The (11-20) face of Al3Ir (space group R-3m) (film 7.2 angstroms in thickness) was studied in SevenNet-l3i5 (machine-learned potential), where its surface energy σ equals 1.20 J m⁻².
The V_{Nb}^{0} defect in CMo2N2Nb (space group P-6m2) (periodic cell with 24 atoms) was studied in PBEsol, where its average outward displacement of the defect's nearest neighbors equals 0.061 Å and its maximum change in position of a host atom equals 0.064 Å.